BSi2As in I-42d (-0.75% biaxial strain in the (001) plane) was studied in DFT-PBEsol, where its min. optical phonon freq. at Γ (imag. as negative) equals 142.8 cm⁻¹.